DFT results

Calculations on Cu in #225 (in shear on (001) along [110], other stresses relaxed) with DFT (r2SCAN) (remark: past the first instability in r2SCAN) yield a length of the most stretched Cu–Cu bond at 17.5% shear strain of 2.745 Å, a length of the most stretched Cu–Cu bond at 21% shear strain of 2.795 Å, a length of the most stretched Cu–Cu bond at 24.5% shear strain of 2.846 Å and a length of the most stretched Cu–Cu bond at 28% shear strain of 2.897 Å.